Simulation summary

| Formula | Case | Theory | Remark | Bader charge on B at the site of attack [e] | Bader charge of the leaving nitrogen [e] | Bader charge of the molecule-derived O [e] | net Bader charge on the transferring H [e] |
|---|---|---|---|---|---|---|---|
| H-containing amorphous SiBCN (8 at.% H, simulated as Si28B24N54C8H10) | reaction B-N + H2O → B-OH + H-N of one molecule with one B-N bond, at one 1.46 Å bond picked for a low transition state, with the attacked B bonded to 2 N and 1 C, and the leaving N to 1 B and 2 Si at angles of 109° and 114° to the bond, with the molecule beside it, before it reacts | r²SCAN+rVV10 | the glass is a bond-switching model | 2.12 | -2.31 | -1.26 | 0.60 |